DFT results

Calculations on B on Ge's site next to interstitial H in zinc-blende SiGe (F-43m) (an ordered alloy, charge 0, C3v symmetry, local vibrational mode: the 5th highest of 6, 2-fold degenerate, in a phonon gap) with DFT (r2SCAN) (remark: its lab check passed, but had no case like this) yield a wave number within the harmonic approximation of 282 cm-1, a harmonic wavenumber with deuterium substituted for the hydrogen atom of the defect of 274 cm-1 and a harmonic local-mode frequency with boron-10 substituted for the defect's boron-11 atom of 284 cm-1.

With rev-vdW-DF2, we obtain for the reaction Mo(OH)Cl2* → Mo(OH)Cl* + Cl* on Mo/N-terminated β-Mo2N(001) (remark: this method puts whole depositions too far uphill) a reaction energy E_rxn, non-interacting separate adsorbates of -0.21 eV.

Calculations on the second intermediate in the aqueous cleavage of the Si-O bond of Si(CH=CH2)(OH)2-OSiH3 (a cluster model of a low-k film or a silane's monolayer) by water (helped by H3PO4) (3 further explicit waters, etchant at 1 mol/L, associative path; at this point: adduct) with B3LYP-D4/C-PCM yield a d(Si–O) for the bond to the leaving group of 1.844 Å.

Calculations on HF attack on Si(OH)3-H with Si–H cleavage in water (plus 3 explicit H2O, etchant conc. 1 M, proceeding associatively on a path other than the lowest found) with r²SCAN-D4/SMD//B3LYP-D4 (remark: this method missed its lab check) yield an activation free energy at 25 °C (largest rise from the reactants or any earlier minimum) of 56.4 kJ mol⁻¹.

Calculations on Mo_C in 3C-SiC with hybrid DFT (HSE06) yield an upper limit of the stable charge-state range of 2 e and a minimum stable charge q_min of 0.00 e.

With rev-vdW-DF2 on r²SCAN+rVV10 geometries, we obtain for the reaction Si-O + H2O → Si-OH + H-O of one molecule with one Si-O bond in amorphous Si4O5N2 (lowest found in a search over such bonds) (remark: the same calculation in r2SCAN+rVV10 missed its lab check on reaction energies; a learned potential made the glass) a net reaction energy E_rxn (reference: molecule in vacuum and empty glass matrix, negative values favorable) of -0.96 eV.

Calculations on Sc_Mo in 2H-MoS2 with r²SCAN+rVV10 with HSE06 band edges (remark: less sure for a partly filled d or f shell; a charge may not be stable; an unsure finite-size correction; this method missed its lab check) yield an E(3-/2-) - E_VBM of 1.45 eV and an E_CBM - E(3-/2-) of 0.03 eV.

With RPBE//rev-vdW-DF2, we obtain for the reaction CH3OH* → CH2OH* + H* on Ru(0001) (remark: not checked against measurements) a reaction energy E_rxn, non-interacting separate adsorbates of 0.07 eV.

With B3LYP-D4/C-PCM, we obtain for the first transition state in the aqueous cleavage of the Si-O bond of SiF3-OSiF3 (a cluster model of SiO2) by acid hydrolysis with H3O⁺ (3 further explicit waters, etchant at 1 mol/L, associative path; at this point: Si-O forms and H transfer) (remark: the vibrations don't confirm a saddle) a d(Si–O) for the bond to the leaving group of 1.608 Å, an interatomic distance r(Si-O) for the developing bond of 2.369 Å and a bond angle between the attacking and departing groups of 79 degrees.

With r²SCAN-D4/SMD//B3LYP-D4, we obtain for the breaking of the In-O bond in a cluster model of In2O3, InF2(H2O)-OIn(OH)2(H2O), on reaction with HF2⁻ in the aqueous phase (extra explicit waters: 3, etchant: 1 M, path: new group binds to the metal first) (remark: this method missed its lab check; the change with temperature is unreliable; the metal has fewer neighbors than in many solids, so may react far more easily than its film; the metal may hold too few waters; ωB97M-V's barriers on metals are below measured ones; forms with a further bridge, which can be much lower, were left out) a log10 of the Eyring rate constant per bond (s⁻¹) at 80 °C and 1 M etchant of 5.9.

Calculations on gaseous AlCl2(OCH2CF3) (name: dichloro(2,2,2-trifluoroethoxo)aluminium) with ωB97X-D3(BJ) yield an energy of zero-point vibrations of 1.406 eV.

Calculations on an In atom (bonded to 5 O; to 6 O without the defect; 3.36 Å from the defect) at interstitial H (charge -1; as H on metal; nearest metals Zn at 1.7 Å, Zn at 1.7 Å, Ga at 2.5 Å, Zn at 3.0 Å and Ga at 3.2 Å) in amorphous multicomponent oxide with In, Ga and Zn cations in a mole ratio of 1:1:2 with LAK on r²SCAN geometries (remark: such values missed their lab check, which had only other elements; a learned potential made the glass; usually not the lowest form at this charge) yield an indium-115 quadrupolar coupling C_Q of 169 MHz.

Calculations on the reaction [C5H7O2]* + Mo(NMe2)4 → NMe2* + [C5H7O2]Mo(NMe2)3* (Mo(NMe2)4 = tetrakis(dimethylamido)molybdenum) at a full inhibitor layer of acetylacetone (enol) (bound by Hacac + OH* → C5H7O2* + H2O; 3.6 per nm²), less one molecule per cell, on amorphous Al2O3 with 7.2 OH per nm² (1.11 nm² cell) with rev-vdW-DF2//r²SCAN+rVV10 (remark: not checked against measurements; a higher saddle may lie on the way; an unconfirmed saddle; one patch of a glass that a learned potential made; the slab has a lower form) yield a TS energy relative to separated reactants of 2.03 eV and an activation barrier from the adsorbed state of 2.65 eV.

With DFT-PBEsol, we obtain for Y-doped wurtzite AlN (16.7% of cations replaced), dopants in full columns along [0001] (fully relaxed Al40Y8N48 supercell) (remark: the same calculation in r2SCAN+rVV10 missed its lab check) an optical dielectric constant normal to the c-axis of 5.16 and a high-frequency relative permittivity ε∞ along c of 5.21.

With r²SCAN-D4//ωB97X-D3(BJ), we obtain for the gas-phase protolysis MoH2Cp2 + N2H4 → MoH(NH2NH)Cp2 + H2 (remark: the same calculation in ωB97M-V missed its lab check on transition metals' reaction enthalpies) an enthalpy of reaction at 298 K of 34.5 kJ mol⁻¹.

With RPBE//rev-vdW-DF2, we obtain for the F adatom layer on the NiSi (010) facet with mixed nickel/silicon termination (axis convention b < a < c) (1.16 nm² of surface per periodic cell) (remark: not checked against measurements; the surface itself rearranges; at best metastable in rev-vdW-DF2; may be far too high, as forms that rebuild the surface were set aside) an E_form per adsorbate (mean, 13.9 nm⁻², F2(g) reference) of -3.38 eV and an E_form per adsorbate (mean, 14.7 nm⁻², F2(g) reference) of -3.24 eV.